r2SCAN gives Zn4Ag3Sc2 [P-3m1] a D(E_F) of 0.34 per eV per atom. r²SCAN+rVV10 predicts that Bi3Pd2Ca2 [C2/m] has a density of states at the Fermi level with spin-orbit coupling of 0.44 per eV per atom. r2SCAN gives Zn2PdLa3 [P4/mmm] a magnetization of 0.012 T and a spin polarization at E_F of -7 %. r2SCAN gives Sn2PtIrLa [P4/nmm] an ω_p of 4.36 eV, a v_F,rms of 5.52 ×10⁵ m/s, a ρλ of 14.7 ×10⁻¹⁶ Ω m², a smallest principal plasma frequency of 2.58 eV, a maximum plasma frequency of 5.02 eV and a ρ_0λ along the best axis of 11.2 ×10⁻¹⁶ Ω m². r2SCAN gives RhTe2 [C2/m] a R at λ = 450 nm of 56 %, a R at λ = 550 nm of 54 %, a R at λ = 633 nm of 53 % and a R at λ = 650 nm of 52 %. r2SCAN gives Ta2Ac2O7Cl2 [C2/m] an E(VB) − E(VB−1) of 0.14 eV. r2SCAN predicts that Ni5Pd3 [P4/mmm] has a D(E_F) of 1.10 per eV per atom. r2SCAN gives Pt4PdCr [Pmmm] a size of the spin moment per chromium atom with spin-orbit interaction included of 3.00 μB.